Calculated properties

Q: What does DFT (PBE) give for the AgLi(001) surface [I4$_1$/amd] (9.1 Å film)?
A: The mean nearest-neighbor separation is 2.778 angstrom, the vertical distance between the film's topmost and bottommost nuclei is 7.715 angstrom and the shortest nearest-neighbor distance is 2.761 angstrom.

Task: estimate the DFT (r2SCAN) result for Fe$_3$Ni$_5$Pt$_4$ [Pmmm].
Answer: a-axis length 3.646 angstrom, cell length b 3.734 angstrom and cell parameter along the c axis 11.19 angstrom

Task: estimate the DFT (LDA) result for substitutional W on the Ir site in rutile-type IrO$_2$ (1 in 8) (remark: doubtful: it includes the strain energy of another functional's geometry).
Answer: ΔE$_{sub}$ -3.27 eV

Task: estimate the DFT (LDA) result for I$_2$LaO$_2$Y [Imma].
Answer: B$_0$ 36 GPa

Q: What does DFT (PBEsol) give for the (110) surface of antifluorite Li2S [Fm-3m] (10.1 Å film)?
A: The surface energy is 0.57 J/m².

Q: What does PBE+D3(BJ) give for a two-dimensional (2D) nanosheet of BiS$_3$Sb [C2/m] (2 layers)?
A: The IP is 5.76 eV.

Q: What does DFT (LDA) give for In3As2Sb [I-4m2]?
A: The calculated band-gap energy is 0.00 eV.

Task: estimate the DFT (PBEsol) result for the As$_3$GaIn$_2$(100) surface [Imm2] (6.4 Å film) (remark: doubtful: it includes the strain energy of another functional's geometry).
Answer: surface energy 0.65 J/m²

Task: estimate the DFT (PBE) result for the Co$_6$Ge$_6$Ti(10$\bar{1}$1) surface [P6/mmm] (7.6 Å film).
Answer: calculated band-gap energy 0.00 eV

Task: estimate the DFT (PBEsol) result for Ni3RuSi8 [Pm-3m].
Answer: DOS within ~0.4 eV of E$_F$ 0.246 states/eV per atom

Task: estimate the vdW-DF-C09 result for the AlAsInSb(11$\bar{2}$0) surface [P3m1] (10.9 Å film).
Answer: IP 4.95 eV

Q: What does SCAN give for substitutional N on the C site (site 2 of 4) in C$_3$Ta$_2$Zr [P$\bar{3}$m1] (1 in 18) (remark: doubtful: it includes the strain energy of another functional's geometry)?
A: The ΔE$_{sub}$ is -1.53 eV.

Q: What does SCAN give for CaH$_4$Mg [P2$_1$/m]?
A: The calculated band-gap energy is 2.80 eV.

Task: estimate the PBE+D3(BJ) result for a neutral vacancy on the La sublattice in rhombohedral AlLaO$_3$ [R$\bar{3}$c] (40-atom cell) (remark: doubtful: the moment doesn't fit the electron count, so bands are partly filled on this k-mesh).
Answer: total spin moment m$_s$ of the cell 1.666 μB and largest atomic spin magnetic moment 0.086 μB

Q: What does DFT (PBE) give for the (010) surface of ScAlN2 [C2/m] (4.5 Å film)?
A: The IP is 3.77 eV.

Task: estimate the DFT (r2SCAN) result for C$_2$CrMo$_3$N$_2$ [P$\bar{6}$m2] (remark: doubtful: it includes the strain energy of another functional's geometry).
Answer: formation energy from the elements -0.27 eV per atom

Q: What does DFT (PBEsol) give for a neutral In interstitial in In [R$\bar{3}$m] (27-atom cell, from the pure elements) (remark: doubtful: the cell, or its vacuum, may be too small for this result)?
A: The energy of formation is 0.76 eV.

Task: estimate the DFT (PBE) result for a neutral vacancy on the Ti sublattice in KLaO$_6$Ti$_2$ [P4/mmm] (40-atom cell).
Answer: average outward displacement of the defect's nearest neighbors 0.130 angstrom and maximum host-atom displacement 0.214 angstrom

Q: What does DFT (PBE) give for the (11-20) surface of NiAs-type MnSb [P63/mmc] (6.1 Å film)?
A: The electron work function is 4.33 eV.

Q: What does rev-vdW-DF2 give for BrCl$_5$Co$_2$Ni [Cm]?
A: The calculated density is 3.909 g/cm³, the mean nearest-neighbor separation is 2.407 angstrom, the a-axis length is 15.32 angstrom, the cell length b is 3.504 angstrom, the cell parameter along the c axis is 7.078 angstrom and the ∠(a, c) of the conventional cell is 104.2 °.

Task: estimate the HSE03 result for the Ba$_2$MnO$_3$(001) surface [C2/c] (19.0 Å film) (remark: not the ground state).
Answer: calculated band-gap energy 1.70 eV

Task: estimate the vdW-DF result for a neutral vacancy on the Zn sublattice (site 4 of 4) in HgTe$_5$Zn$_4$ [Cm] (30-atom cell) (remark: doubtful).
Answer: total spin moment m$_s$ of the cell 0.218 μB and largest atomic spin magnetic moment 0.026 μB

Task: estimate the r²SCAN+D3(BJ) result for the (010) surface of orthorhombic CaCl2 [Pnnm] (13.0 Å film).
Answer: calculated band-gap energy 5.92 eV
When bulk CaCl2 (Pnnm) is measured, the band gap is 10.5 eV (single crystal, XPS and quantum yield).

Q: What does PBE+D3(BJ) give for the L12 Al$_3$Li(111) surface (16.3 Å film) (remark: doubtful: it includes the strain energy of another functional's geometry)?
A: The surface energy is 1.14 J/m².

Task: estimate the PBE+D3(BJ) result for a two-dimensional (2D) nanosheet of MoS$_3$SeW [Pm] (2 layers) (remark: doubtful).
Answer: electron affinity 4.58 eV

Task: estimate the DFT (PBEsol) result for Ga4AlB3N4As4 [P3m1].
Answer: formation energy from the elements -0.23 eV per atom

Q: What does DFT (r2SCAN) give for a neutral vacancy on the Sc sublattice (site 2 of 2) in AlN$_6$Sc$_3$Y$_2$ [C2/m] (36-atom cell, from the pure elements) (remark: doubtful: it includes the strain energy of another functional's geometry)?
A: The energy of formation is 9.83 eV.

Q: What does DFT (PBE) give for a sheet of TiSSe (remark: doubtful)?
A: The electron work function is 5.38 eV.

Task: estimate the DFT (PBEsol) result for a neutral vacancy on the Pt sublattice in Cu$_4$Pt [Immm] (35-atom cell, Cu-rich).
Answer: energy of formation 1.23 eV

Q: What does DFT (PBEsol) give for the CuPt-ordered AlInP$_2$(11$\bar{2}$0) surface [R3m] (10.0 Å film)?
A: The electron affinity is 4.46 eV.

Task: estimate the DFT (PBE) result for B20 PtAl [P213].
Answer: DOS within ~0.4 eV of E$_F$ 0.177 states/eV per atom

Q: What does DFT (PBEsol) give for the neutral O vacancy (next to 3 Al and 1 Cu) in Al4CuMgO8 [F-43m] (28-atom cell)?
A: The average outward displacement of the defect's nearest neighbors is 0.145 angstrom and the maximum host-atom displacement is 0.188 angstrom.